crystal  system  theory  remark  transition level above valence band of Si0.75Ge0.25 (0/-1) [eV]
Si vacancy with added H near the interface of SiO2 on Si0.75Ge0.25(001) strained to Si  0.9 angstroms inside the Si0.75Ge0.25 from interface 1  HSE06  one site in one model; the passivant doesn't stay bonded at the defect; the defect moves or rebonds away from this site; includes a wider rearrangement of the stack; this method missed its lab check  0.64